Calculated properties

formula	symmetry	method	calculated E_gap [eV]
C12H15Cl2O4P	P21	HSE	5.14
Rb3Np2ZrS6	C2/m	r²SCAN+rVV10	0.00
TaPt9Al2	P4/mmm	r²SCAN	0.00
NaNO	P21/c	r²SCAN	3.77